DFT results

Ca on InAlAs2(110) | DFT (r2SCAN) | interface energy -2.48 J/m2
Mo₃Si/AlGaN₂(101̄0) Schottky contact | DFT (r2SCAN) | interface energy 2.17 J/m2
Er₃Si₅/Cd₂SeTe(001) Schottky contact | DFT (r2SCAN) | interface energy -0.17 J/m2
YRh₅/AlGaSb₂(110) Schottky contact | DFT (r2SCAN) | interface energy -0.83 J/m2
Co on ZnTe(001) | DFT (r2SCAN) | interface energy 1.62 J/m2
Fe₂As/GaN(0001) Schottky contact | DFT (r2SCAN) | interface energy 1.38 J/m2
V₅Si₃/Cd₂SeTe(001) Schottky contact | DFT (r2SCAN) | interface energy 1.44 J/m2
MoN/4H-SiC(0001) Schottky contact | DFT (r2SCAN) | interface energy -1.65 J/m2
PtTe₂/AlGaSb₂(001) Schottky contact | DFT (r2SCAN) | interface energy 0.32 J/m2
Fe/α-Ga₂O₃(0001) Schottky contact | DFT (r2SCAN) | interface energy 1.75 J/m2